First-principles data

At the r2SCAN level, Li3TlF6 (P-3c1, #165) shows an optical permittivity ε_opt of 2.35, a lowest optical phonon frequency at Γ of 49 cm⁻¹ and a highest zone-centre phonon wavenumber with the longitudinal-optical (LO) correction of 566 cm⁻¹.
At the r2SCAN level, RbSrBeF5 (P3m1) shows a hydrostatic piezoelectric coefficient dh of 3.3 pC/N, a minimum principal piezoelectric strain coefficient for a field along the polar axis of 1.1 pC/N, a maximum shear piezoelectric coefficient of 13.5 pC/N and a maximum thickness-shear electromechanical coupling coefficient k² of 2.6 %.